Relaxed structures from a DFT study of CH3CH(CH2)NC(CH3)NCH(CH3)CH3 adsorbed on Ni/Si-terminated NiSi(010) (axes b < a < c)

They can include metastable forms and reference structures, such as a clean host or a free molecule. Learned potentials proposed many of the starting structures, and made any amorphous part.

A slab (C8H16N2Ni60Si60), relaxed in rev-vdW-DF2 with the first 48 atoms held:
146
Lattice="15.2252 0 0 -4.7476 11.3801 0 0 0 25" pbc="T T F"
Ni 6.304 1.151 6
Ni 13.917 1.151 6
Ni 0.941 2.584 6
Ni 8.554 2.584 6
Si 3.21 2.788 6
Si 10.822 2.788 6
Si -1.292 3.429 6
Si 6.32 3.429 6
Ni 2.184 4.944 6
Ni 9.797 4.944 6
Ni 4.434 6.378 6
Ni 12.046 6.378 6
Si -0.91 6.582 6
Si 6.702 6.582 6
Si 2.2 7.222 6
Si 9.813 7.222 6
Ni -1.936 8.738 6
Ni 5.677 8.738 6
Ni 0.314 10.171 6
Ni 7.926 10.171 6
Si 2.582 10.375 6
Si 10.195 10.375 6
Si -1.92 11.015 6
Si 5.693 11.015 6
Si 4.785 0.365 7.682
Si 12.397 0.365 7.682
Si 0.283 1.005 7.682
Si 7.895 1.005 7.682
Ni 2.552 1.209 7.682
Ni 10.164 1.209 7.682
Ni 4.801 2.643 7.682
Ni 12.414 2.643 7.682
Si 0.665 4.158 7.682
Si 8.277 4.158 7.682
Si 3.775 4.798 7.682
Si 11.388 4.798 7.682
Ni -1.569 5.003 7.682
Ni 6.044 5.003 7.682
Ni 0.681 6.436 7.682
Ni 8.294 6.436 7.682
Si 4.157 7.952 7.682
Si 11.77 7.952 7.682
Si -0.345 8.592 7.682
Si 7.268 8.592 7.682
Ni 1.924 8.796 7.682
Ni 9.537 8.796 7.682
Ni -3.439 10.229 7.682
Ni 4.174 10.229 7.682
Si 10.794 2.816 9.329
Si -1.279 3.393 9.325
Ni 12.017 6.383 9.349
Si -0.949 6.597 9.315
Si 2.233 7.168 9.305
Ni 5.686 8.717 9.345
Ni 7.948 10.159 9.348
Si 2.538 10.398 9.312
Si 5.734 10.991 9.314
Ni 13.927 1.124 9.364
Ni 6.277 1.157 9.373
Ni 0.95 2.56 9.373
Ni 8.526 2.603 9.402
Si 3.221 2.757 9.375
Si 6.304 3.436 9.37
Ni 2.202 4.901 9.392
Ni 9.773 4.952 9.359
Ni 4.448 6.343 9.367
Si 6.707 6.566 9.364
Si 9.798 7.227 9.36
Ni -1.966 8.75 9.367
Ni 0.272 10.179 9.38
Si 10.228 10.362 9.394
Si -1.959 11.031 9.386
Ni -1.571 4.995 10.947
Ni 0.671 6.434 10.941
Ni 1.931 8.762 10.911
Ni 4.18 10.228 10.909
Si 12.383 0.38 11.02
Si 7.938 0.941 10.983
Ni 10.187 1.201 10.96
Ni 12.392 2.658 10.977
Si 0.614 4.178 10.998
Si 11.4 4.795 11.016
Si 4.121 7.969 10.989
Si -0.328 8.531 10.985
Si 4.739 0.374 11.077
Si 0.299 1.008 11.079
Ni 2.575 1.199 11.123
Ni 4.786 2.647 11.095
Si 8.267 4.199 11.098
Si 3.807 4.767 11.091
Ni 6.063 4.975 11.103
Ni 8.275 6.47 11.065
Si 11.765 7.968 11.063
Si 7.273 8.652 11.053
Ni 9.544 8.779 11.061
Ni -3.449 10.258 11.164
Ni 6.357 0.988 12.515
Ni 8.541 2.502 12.509
Ni 0.87 2.633 12.55
Ni 2.122 4.938 12.522
Si 6.55 6.763 12.547
Ni 5.569 8.804 12.545
Ni 0.345 10.07 12.483
Ni 13.854 1.175 12.565
Ni 9.824 4.898 12.584
Ni 12.079 6.331 12.56
Ni 4.337 6.408 12.554
Ni -1.891 8.644 12.551
Ni 7.832 10.204 12.607
Si 2.628 10.305 12.636
Si 10.802 2.827 12.65
Si 6.339 3.251 12.697
Si -1.265 3.46 12.664
Si -0.875 6.584 12.674
Si 2.2 7.233 12.651
Si 9.927 7.154 12.689
Si 10.062 10.457 12.68
Si 5.698 11.069 12.681
Si 3.142 2.83 12.757
Si -1.812 10.927 12.782
H 7.42 4.997 14.248
H 1.425 0.822 14.257
N 3.862 2.411 14.407
N 5.783 3.773 14.412
C 2.395 0.328 14.458
H 5.088 0.014 14.983
C 4.751 3.225 15.052
C 6.83 4.605 15.099
H -2.572 10.866 15.14
C 3.329 1.262 15.227
H 8.18 2.907 15.274
H 5.47 6.3 15.389
C 4.503 0.464 15.803
C 7.801 3.731 15.898
C 6.343 5.836 15.872
H 7.152 6.582 15.864
H 2.72 1.674 16.052
H 8.662 4.344 16.205
H 5.184 1.082 16.405
H -0.621 11.031 16.442
C 4.486 3.577 16.492
H 4.075 4.599 16.505
H 7.346 3.306 16.805
H 3.738 2.923 16.943
H 6.103 5.621 16.921
H 5.386 3.566 17.113

A slab (C8H16N2Ni60Si60), relaxed in rev-vdW-DF2 with the first 48 atoms held:
146
Lattice="15.2252 0 0 -4.7476 11.3801 0 0 0 25" pbc="T T F"
Ni 6.304 1.151 6
Ni 13.917 1.151 6
Ni 0.941 2.584 6
Ni 8.554 2.584 6
Si 3.21 2.788 6
Si 10.822 2.788 6
Si -1.292 3.429 6
Si 6.32 3.429 6
Ni 2.184 4.944 6
Ni 9.797 4.944 6
Ni 4.434 6.378 6
Ni 12.046 6.378 6
Si -0.91 6.582 6
Si 6.702 6.582 6
Si 2.2 7.222 6
Si 9.813 7.222 6
Ni -1.936 8.738 6
Ni 5.677 8.738 6
Ni 0.314 10.171 6
Ni 7.926 10.171 6
Si 2.582 10.375 6
Si 10.195 10.375 6
Si -1.92 11.015 6
Si 5.693 11.015 6
Si 4.785 0.365 7.682
Si 12.397 0.365 7.682
Si 0.283 1.005 7.682
Si 7.895 1.005 7.682
Ni 2.552 1.209 7.682
Ni 10.164 1.209 7.682
Ni 4.801 2.643 7.682
Ni 12.414 2.643 7.682
Si 0.665 4.158 7.682
Si 8.277 4.158 7.682
Si 3.775 4.798 7.682
Si 11.388 4.798 7.682
Ni -1.569 5.003 7.682
Ni 6.044 5.003 7.682
Ni 0.681 6.436 7.682
Ni 8.294 6.436 7.682
Si 4.157 7.952 7.682
Si 11.77 7.952 7.682
Si -0.345 8.592 7.682
Si 7.268 8.592 7.682
Ni 1.924 8.796 7.682
Ni 9.537 8.796 7.682
Ni -3.439 10.229 7.682
Ni 4.174 10.229 7.682
Si -0.992 6.66 9.243
Si 10.73 2.856 9.257
Si -1.217 3.345 9.251
Ni 11.982 6.4 9.339
Si 2.294 7.164 9.268
Si 2.527 10.437 9.296
Si 5.739 10.947 9.284
Ni 13.951 1.08 9.382
Ni 6.255 1.174 9.38
Ni 0.979 2.535 9.365
Ni 8.489 2.607 9.36
Si 3.253 2.749 9.399
Si 6.259 3.453 9.409
Ni 2.232 4.888 9.385
Ni 9.739 4.979 9.361
Ni 4.472 6.333 9.385
Si 6.742 6.527 9.413
Si 9.763 7.269 9.425
Ni 5.712 8.683 9.371
Ni -1.992 8.771 9.376
Ni 7.958 10.121 9.381
Ni 0.259 10.21 9.404
Si 10.228 10.306 9.405
Si -1.963 11.052 9.398
Ni 10.165 1.205 10.831
Ni 12.384 2.664 10.772
Ni -1.573 4.998 10.755
Ni 0.68 6.459 10.761
Ni 1.944 8.785 10.839
Si 12.334 0.4 10.946
Si 0.587 4.21 10.919
Si -0.31 8.514 10.948
Ni 4.164 10.248 10.89
Si 7.918 0.98 10.99
Si 11.401 4.76 10.954
Si 4.134 7.983 10.994
Si 4.76 0.384 11.149
Si 0.302 1.004 11.117
Si 8.316 4.149 11.126
Si 11.821 7.908 11.125
Si 7.307 8.605 11.12
Ni 2.564 1.203 11.161
Ni 4.747 2.66 11.19
Si 3.75 4.79 11.178
Ni 6.052 4.957 11.177
Ni 8.279 6.434 11.175
Ni -3.462 10.22 11.156
Ni 9.605 8.745 11.26
Ni 13.736 1.308 12.469
Ni 0.673 2.722 12.526
Ni 1.922 5.082 12.518
Ni 5.569 8.851 12.549
Ni 0.374 10.001 12.501
Ni 7.846 10.278 12.544
Ni 6.388 0.996 12.592
Ni 8.702 2.433 12.568
Si 11.018 2.7 12.646
Si -1.472 3.642 12.641
Ni 9.929 4.753 12.612
Ni 12.252 6.143 12.56
Ni 4.277 6.456 12.593
Si 2.147 7.362 12.643
Ni -1.795 8.489 12.586
Si 2.655 10.313 12.632
Si 5.7 11.155 12.638
Si 6.534 3.226 12.676
Si -0.664 6.449 12.656
Si 6.509 6.746 12.675
Si 10.064 6.982 12.708
Si 10.108 10.593 12.749
Si -1.85 10.756 12.693
Si 2.923 2.949 12.766
H 4.403 0.732 14.075
N 2.45 0.16 14.306
N 10.768 10.608 14.473
C 3.385 2.508 14.589
H 9.205 9.306 14.678
C 3.599 1.005 14.792
H 4.316 3.034 14.865
C -3.447 11.371 14.969
H 2.585 2.916 15.229
C 9.797 9.913 15.391
H 13.159 0.22 15.465
H 11.17 8.259 15.705
C 4.176 0.575 16.146
H 0.108 1.294 16.139
C 8.769 10.79 16.118
C 1.052 0.744 16.249
H 5.202 0.964 16.213
H -0.516 10.857 16.2
C 10.516 8.916 16.297
H 7.899 10.164 16.369
H 1.842 1.461 16.462
H 9.772 8.288 16.809
H 3.624 0.945 17.018
H 0.953 0.073 17.113
H 11.123 9.407 17.072
H 9.147 11.219 17.054

A slab (C8H16N2Ni60Si60), relaxed in rev-vdW-DF2 with the first 48 atoms held:
146
Lattice="15.2252 0 0 -4.7476 11.3801 0 0 0 25" pbc="T T F"
Ni 6.304 1.151 6
Ni 13.917 1.151 6
Ni 0.941 2.584 6
Ni 8.554 2.584 6
Si 3.21 2.788 6
Si 10.822 2.788 6
Si -1.292 3.429 6
Si 6.32 3.429 6
Ni 2.184 4.944 6
Ni 9.797 4.944 6
Ni 4.434 6.378 6
Ni 12.046 6.378 6
Si -0.91 6.582 6
Si 6.702 6.582 6
Si 2.2 7.222 6
Si 9.813 7.222 6
Ni -1.936 8.738 6
Ni 5.677 8.738 6
Ni 0.314 10.171 6
Ni 7.926 10.171 6
Si 2.582 10.375 6
Si 10.195 10.375 6
Si -1.92 11.015 6
Si 5.693 11.015 6
Si 4.785 0.365 7.682
Si 12.397 0.365 7.682
Si 0.283 1.005 7.682
Si 7.895 1.005 7.682
Ni 2.552 1.209 7.682
Ni 10.164 1.209 7.682
Ni 4.801 2.643 7.682
Ni 12.414 2.643 7.682
Si 0.665 4.158 7.682
Si 8.277 4.158 7.682
Si 3.775 4.798 7.682
Si 11.388 4.798 7.682
Ni -1.569 5.003 7.682
Ni 6.044 5.003 7.682
Ni 0.681 6.436 7.682
Ni 8.294 6.436 7.682
Si 4.157 7.952 7.682
Si 11.77 7.952 7.682
Si -0.345 8.592 7.682
Si 7.268 8.592 7.682
Ni 1.924 8.796 7.682
Ni 9.537 8.796 7.682
Ni -3.439 10.229 7.682
Ni 4.174 10.229 7.682
Si 10.714 2.892 9.217
Si -1.18 3.328 9.216
Si -1.02 6.7 9.221
Si 2.314 7.123 9.233
Si 2.459 10.463 9.238
Si 5.802 10.912 9.225
Ni 13.955 1.07 9.355
Ni 6.231 1.19 9.377
Ni 0.988 2.515 9.373
Ni 8.475 2.625 9.361
Si 3.254 2.719 9.407
Si 6.256 3.474 9.415
Ni 2.243 4.857 9.404
Ni 9.727 4.994 9.38
Ni 4.486 6.304 9.396
Ni 11.962 6.439 9.395
Si 6.757 6.507 9.427
Si 9.747 7.277 9.426
Ni 5.729 8.654 9.375
Ni -2.015 8.787 9.363
Ni 7.98 10.1 9.377
Ni 0.205 10.212 9.416
Si 10.255 10.306 9.433
Si -2.003 11.068 9.43
Ni 10.184 1.197 10.685
Ni 12.4 2.659 10.676
Ni -1.548 4.998 10.672
Ni 0.662 6.457 10.692
Ni 1.916 8.765 10.719
Ni 4.161 10.238 10.697
Si 12.332 0.399 10.932
Si 7.946 0.944 10.927
Si 0.594 4.193 10.932
Si 11.435 4.731 10.928
Si 4.084 7.986 10.941
Si -0.375 8.531 11.009
Si 4.798 0.363 11.198
Si 0.238 1.082 11.17
Ni 2.54 1.172 11.23
Ni 4.763 2.642 11.172
Si 8.357 4.134 11.174
Si 3.753 4.772 11.221
Ni 6.064 4.939 11.232
Ni 8.247 6.44 11.228
Si -3.286 7.986 11.241
Si 7.261 8.662 11.183
Ni 9.569 8.74 11.239
Ni -3.502 10.275 11.252
Ni 13.595 1.412 12.537
Ni 8.841 2.293 12.549
Ni 1.904 5.11 12.532
Ni 12.335 6.08 12.536
Ni 5.387 8.965 12.538
Ni 0.544 9.953 12.506
Ni 6.504 0.897 12.593
Si 11.162 2.626 12.639
Ni 0.638 2.773 12.621
Si 6.626 3.122 12.633
Si -1.501 3.758 12.631
Ni 10.011 4.673 12.62
Si -0.585 6.473 12.612
Ni 4.182 6.508 12.585
Si 6.393 6.827 12.645
Si 10.117 6.907 12.598
Si 2.048 7.45 12.623
Si 2.856 10.207 12.612
Ni 7.642 10.362 12.626
Si 5.492 11.311 12.63
Si 9.866 10.632 12.665
Si 2.926 2.896 12.768
Si -1.717 10.828 12.774
Ni -1.725 8.554 12.852
H 0.732 1.674 14.311
H 4.578 1.878 14.358
C 3.548 2.254 14.477
N -1.96 11.202 14.53
H -2.617 6.902 14.702
N -2.187 8.899 14.744
C 2.686 1.173 15.157
H 3.6 3.112 15.168
C 1.229 1.61 15.308
C -2.134 10.085 15.318
C -2.493 7.654 15.505
H 10.599 8.045 15.512
H -0.411 7.104 15.729
H 1.161 2.594 15.793
H 0.626 0.887 15.877
H 3.11 1.078 16.167
C 11.369 7.667 16.204
C -1.323 7.139 16.345
H 11.098 6.635 16.472
H -1.543 6.114 16.683
C -2.178 10.28 16.814
H 11.327 8.271 17.12
H -1.244 10.761 17.144
H -3.012 10.922 17.127
H -1.108 7.748 17.234
H -2.262 9.333 17.339

A slab (C8H16N2Ni60Si60), relaxed in rev-vdW-DF2 with the first 48 atoms held:
146
Lattice="15.2252 0 0 -4.7476 11.3801 0 0 0 25" pbc="T T F"
Ni 6.304 1.151 6
Ni 13.917 1.151 6
Ni 0.941 2.584 6
Ni 8.554 2.584 6
Si 3.21 2.788 6
Si 10.822 2.788 6
Si -1.292 3.429 6
Si 6.32 3.429 6
Ni 2.184 4.944 6
Ni 9.797 4.944 6
Ni 4.434 6.378 6
Ni 12.046 6.378 6
Si -0.91 6.582 6
Si 6.702 6.582 6
Si 2.2 7.222 6
Si 9.813 7.222 6
Ni -1.936 8.738 6
Ni 5.677 8.738 6
Ni 0.314 10.171 6
Ni 7.926 10.171 6
Si 2.582 10.375 6
Si 10.195 10.375 6
Si -1.92 11.015 6
Si 5.693 11.015 6
Si 4.785 0.365 7.682
Si 12.397 0.365 7.682
Si 0.283 1.005 7.682
Si 7.895 1.005 7.682
Ni 2.552 1.209 7.682
Ni 10.164 1.209 7.682
Ni 4.801 2.643 7.682
Ni 12.414 2.643 7.682
Si 0.665 4.158 7.682
Si 8.277 4.158 7.682
Si 3.775 4.798 7.682
Si 11.388 4.798 7.682
Ni -1.569 5.003 7.682
Ni 6.044 5.003 7.682
Ni 0.681 6.436 7.682
Ni 8.294 6.436 7.682
Si 4.157 7.952 7.682
Si 11.77 7.952 7.682
Si -0.345 8.592 7.682
Si 7.268 8.592 7.682
Ni 1.924 8.796 7.682
Ni 9.537 8.796 7.682
Ni -3.439 10.229 7.682
Ni 4.174 10.229 7.682
Si 3.094 2.877 9.228
Si 6.44 3.321 9.216
Si 6.594 6.694 9.225
Si 9.915 7.131 9.227
Si 10.089 10.472 9.231
Si -1.811 10.905 9.23
Ni 6.357 1.065 9.36
Ni 13.838 1.194 9.383
Ni 8.613 2.511 9.386
Ni 0.843 2.625 9.396
Si 10.891 2.717 9.45
Si -1.38 3.47 9.422
Ni 9.836 4.867 9.352
Ni 2.115 4.984 9.375
Ni 12.09 6.309 9.387
Ni 4.347 6.433 9.396
Si -0.86 6.517 9.408
Si 2.141 7.269 9.407
Ni -1.881 8.648 9.407
Ni 5.599 8.786 9.396
Ni 0.367 10.096 9.384
Ni 7.836 10.224 9.38
Si 2.64 10.3 9.43
Si 5.609 11.068 9.438
Ni 2.564 1.178 10.704
Ni 4.797 2.645 10.679
Ni 6.079 4.989 10.668
Ni 8.28 6.458 10.697
Ni 9.546 8.795 10.71
Ni -3.453 10.237 10.726
Si 4.727 0.393 10.931
Si 0.309 0.941 10.942
Si 8.217 4.197 10.936
Si 3.847 4.724 10.905
Si 11.682 7.983 10.935
Si 7.305 8.538 10.946
Si 12.459 0.384 11.188
Si 7.853 1.073 11.188
Si 0.674 4.165 11.17
Si 11.336 4.861 11.163
Ni -1.578 4.965 11.2
Ni 0.671 6.443 11.178
Si 4.166 7.907 11.235
Si -0.34 8.573 11.192
Ni 1.941 8.739 11.213
Ni 10.165 1.159 11.254
Ni 12.35 2.689 11.303
Ni 4.106 10.23 11.251
Ni 1.163 2.363 12.485
Ni 2.4 4.63 12.547
Ni 4.703 6.046 12.536
Ni -2.172 8.863 12.51
Ni 8.173 9.933 12.536
Ni 14.103 1.015 12.626
Ni 5.971 1.399 12.562
Si 3.506 2.556 12.62
Ni 8.249 2.772 12.623
Si 6.109 3.746 12.633
Ni 9.479 5.202 12.558
Si 7.011 6.434 12.631
Ni 11.762 6.538 12.604
Ni 5.855 8.476 12.611
Ni 0.053 10.309 12.586
Si 10.464 10.323 12.637
Si -2.088 11.219 12.608
Si 10.469 3.061 12.677
Si -1.2 6.656 12.703
Si 9.648 7.535 12.651
Si 2.254 10.631 12.665
Si 5.954 10.715 12.658
Si -1.061 3.321 12.784
Si 2.436 6.89 12.756
H 0.103 8.242 14.061
N -0.325 6.251 14.29
H 12.247 1.756 14.515
N -1.105 4.013 14.506
C 1.96 7.376 14.559
H 13.947 1.2 14.771
C 0.444 7.459 14.77
H 2.388 8.368 14.788
C -0.396 5.097 14.956
C 13.1 1.773 15.209
H 2.455 6.657 15.233
H 11.534 4.071 15.379
C 13.506 3.188 15.608
H 12.797 1.228 16.116
C -0.009 7.983 16.136
C 12.3 3.952 16.162
C 0.379 4.937 16.243
H -1.108 7.956 16.21
H 0.304 9.035 16.214
H 0.811 3.927 16.279
H 1.198 5.654 16.294
H -0.97 3.073 16.403
H 12.582 4.957 16.511
H 11.851 3.406 17.005
H 0.419 7.445 16.99
H -0.249 5.079 17.135
